Ta3Hf2C5 (C2/m, no. 12); SevenNet-0 (machine-learned potential); volume: 12 Å³/atom